Computed values

crystal & symmetry & system & theory & r2SCAN superconducting critical temperature from the anisotropic Eliashberg equations with any spin–orbit coupling (SOC) correction applied [K] \\
\hline
Zr6AlO & R-3 & - & anisotropic Eliashberg theory in r²SCAN & 3.1 \\
ZnCa₄Si₇ & #42 & - & anisotropic Eliashberg theory in r²SCAN & 9.0 \\
ScTiN2 & I41/amd & spin-orbit: if heavy & anisotropic Eliashberg theory in r²SCAN & 5.4 \\
NaC₆ & #191 & spin-orbit: if heavy & anisotropic Eliashberg theory in r²SCAN & 31.8 \\
Be₃Ni & #225 & spin-orbit: if heavy & anisotropic Eliashberg theory in r²SCAN & 1.9 \\
Ti2VC3 & P63/mmc & spin-orbit: if heavy & anisotropic Eliashberg theory in r²SCAN & 35.6 \\
dimolybdenum boride & #87 & spin-orbit: if heavy & anisotropic Eliashberg theory in r²SCAN & 9.1 \\
Ru₂BaGe₂ & #139 & spin-orbit: if heavy & anisotropic Eliashberg theory in r²SCAN & 0.0 \\
Cd₄Ag₃Nb₇Ti₂ & #123 & spin-orbit: if heavy & anisotropic Eliashberg theory in r²SCAN & 12.4 \\
NiTc₇ & #187 & spin-orbit: if heavy & anisotropic Eliashberg theory in r²SCAN & 12.9 \\
beta″-Al₃Mg & - & spin-orbit: if heavy & anisotropic Eliashberg theory in r²SCAN & 0.4 \\
Mo₄BP₃ & #194 & spin-orbit: if heavy & anisotropic Eliashberg theory in r²SCAN & 3.9 \\